1. Al6N2P3As (Cm, #8): HSE06 calculated electronic band gap 1.18 eV
2. Ti2Sc2O7 (Fd-3m, #227), external pressure of 8 GPa: mBJ calculated electronic band gap 3.62 eV
3. Cu3Mo (Pmmn, #59): PBEsol calculated electronic band gap 0.00 eV
4. ordered Mg0.5Cd0.5S (P3m1, #156), biaxial ε∥ = -1%, (10-10) plane: HSE06 calculated electronic band gap 3.02 eV
5. GeSe2 (I-42d), at 4 GPa: HSE06 calculated electronic band gap 1.91 eV [measured: GeSe2 (amorphous, glass) at ambient pressure: optical gap = 2.24 eV (approximate)]
6. Ge4Sn2STe5 (P3m1, #156): TPSSh calculated electronic band gap 0.60 eV
7. NiPtCo4Fe4 (Amm2, #38), external pressure of 15 GPa: v2-sregTM calculated electronic band gap 0.00 eV
8. Ga4Mn4WCr3Mo4 (P-43m, #215): r2SCAN (remark: doubtful) calculated electronic band gap 0.00 eV